DFT results

Fe2Rh in Cmcm was studied in r2SCAN, where its reflectance (λ = 450 nm) equals 55 %, its reflectance (λ = 550 nm) equals 55 %, its reflectance (λ = 633 nm) equals 55 % and its reflectance (λ = 650 nm) equals 55 %.
Within r2SCAN, Ca$_{2}$Rh$_{5}$ZnSi$_{2}$ in P4/mbm is found to have a L* (CIELAB colour) of 79, a CIELAB a* of -1, a b* coordinate in CIELAB colour space of 12 and a CIE 1976 a,b chroma of 12.